DFT-PBEsol run on rhombohedral ScBiAl2O6 in R3 (remark: doubtful: it includes the strain energy of another functional's geometry) finished: mixing energy relative to BiAlO3 and ScAlO3 in the R3c structure = 39.58 meV atom⁻¹